Calculated properties

DFT (r2SCAN) run on low-density amorphous InGaZnO₄ (5.53 g/cm³), Ga atom (bonded to 4 O; 3.04 Å from the defect) at an O vacancy (charge +2; the missing O was bonded to 1 Ga and 2 Zn; nearest metals Zn at 2.3 Å, Ga at 2.3 Å, Ga at 3.0 Å, Zn at 3.2 Å and Ga at 3.8 Å) (remark: such values missed their lab check; a learned potential made the glass; includes a lasting rearrangement of the glass) finished: quadrupole coupling C_Q of ⁷¹Ga = -12.3 MHz, field-gradient asymmetry η = 0.82
HSE06 on r²SCAN geometries run on amorphous mixed oxide of indium, gallium and zinc in the atomic proportions 2:2:1, Ga atom (bonded to 4 O; 3.78 Å from the defect) at interstitial H (charge -1; as H on metal; nearest metals Zn at 1.6 Å, In at 2.3 Å, In at 2.6 Å, Ga at 3.4 Å and In at 3.6 Å) (remark: such values missed their lab check; a learned potential made the glass; usually not the lowest form at this charge) finished: quadrupole coupling C_Q of ⁷¹Ga = 17.2 MHz
HSE06 on r²SCAN geometries run on amorphous Ga2O3, Ga atom (bonded to 4 O; 3.16 Å from the defect) at an O vacancy (charge 0; the missing O was bonded to 3 Ga; nearest metals Ga at 1.3 Å, Ga at 1.7 Å, Ga at 3.0 Å, Ga at 3.2 Å and Ga at 3.3 Å) (remark: such values missed their lab check; a learned potential made the glass; includes a lasting rearrangement of the glass) finished: quadrupole coupling C_Q of ⁷¹Ga = 19.6 MHz
LAK on r²SCAN geometries run on amorphous mixed oxide of indium, gallium and zinc in the atomic proportions 4:2:3, Ga atom (bonded to 4 O; 3.86 Å from the defect) at interstitial H (charge -1; as H on metal; nearest metals Ga at 1.6 Å, Zn at 2.0 Å, In at 2.7 Å, Zn at 3.0 Å and Zn at 3.3 Å) (remark: such values missed their lab check; a learned potential made the glass; usually not the lowest form at this charge) finished: quadrupole coupling C_Q of ⁷¹Ga = 9.9 MHz
HSE06 on r²SCAN geometries run on amorphous mixed oxide of indium, gallium and zinc in the atomic proportions 1:3:2, Ga atom (bonded to 4 O; 2.64 Å from the defect) at interstitial H (charge -1; as a hydroxyl; nearest metals Ga at 2.5 Å, Zn at 2.5 Å, Ga at 2.6 Å, In at 3.0 Å and Zn at 3.4 Å) (remark: such values missed their lab check; a learned potential made the glass; metals trap two of the electrons, and in HSE06 such forms are almost never as stable as charge +1; the sign means little, as η is near 1) finished: quadrupole coupling C_Q of ⁷¹Ga = -10.3 MHz
DFT (r2SCAN) run on amorphous In-Ga-Zn oxide (In:Ga:Zn = 1:4:1), Ga atom (bonded to 4 O; 3.53 Å from the defect) at an O vacancy (charge +2; the missing O was bonded to 1 In and 2 Ga; nearest metals Ga at 2.4 Å, In at 2.5 Å, Ga at 2.9 Å, Ga at 2.9 Å and Ga at 3.3 Å) (remark: such values missed their lab check; a learned potential made the glass) finished: quadrupole coupling C_Q of ⁷¹Ga = 21.2 MHz, field-gradient asymmetry η = 0.15
DFT (r2SCAN) run on amorphous In-Ga oxide (In:Ga = 1:1), Ga atom (bonded to 5 O at 1.86 to 2.05 Å), defect-free, quenched sample 3 (remark: such values missed their lab check; a learned potential made the glass) finished: quadrupole coupling C_Q of ⁷¹Ga = -18.2 MHz, field-gradient asymmetry η = 0.67
HSE06 on r²SCAN geometries run on amorphous Ga-Zn-O with Ga:Zn = 1:5, Ga atom (bonded to 4 O; 3.27 Å from the defect) at interstitial H (charge -1; as H on metal; nearest metals Zn at 1.6 Å, Zn at 1.8 Å, Zn at 2.6 Å, Ga at 2.9 Å and Zn at 3.2 Å) (remark: such values missed their lab check; a learned potential made the glass; usually not the lowest form at this charge) finished: quadrupole coupling C_Q of ⁷¹Ga = -21.4 MHz
HSE06 on r²SCAN geometries run on amorphous Ga-Zn oxide (Ga:Zn = 5:1), Ga atom (bonded to 4 O; 3.42 Å from the defect) at an O vacancy holding two H (charge +2; as one H on metal and a hydroxyl; the missing O was bonded to 3 Ga; nearest metals Ga at 1.8 Å, Ga at 1.9 Å, Ga at 2.2 Å, Ga at 3.4 Å and Ga at 3.7 Å) (remark: such values missed their lab check; a learned potential made the glass) finished: quadrupole coupling C_Q of ⁷¹Ga = 26.7 MHz
DFT (r2SCAN) run on amorphous In-Ga-O with In:Ga = 1:2, Ga atom (bonded to 4 O; to 5 O without the defect; 2.31 Å from the defect) at an O vacancy holding two H (charge 0; as two H on metals; the missing O was bonded to 4 Ga; nearest metals Ga at 1.6 Å, Ga at 2.1 Å, Ga at 2.3 Å, Ga at 2.3 Å and Ga at 3.2 Å) (remark: such values missed their lab check; a learned potential made the glass) finished: quadrupole coupling C_Q of ⁷¹Ga = 17.3 MHz, field-gradient asymmetry η = 0.62